Computed values

We ran MACE-MPA-0 (machine-learned potential) on Co5Pd2 (C2/m) (biaxial ε∥ = +1.5%, (100) plane) and found that its mean atomic volume is 12.6 Å3/atom.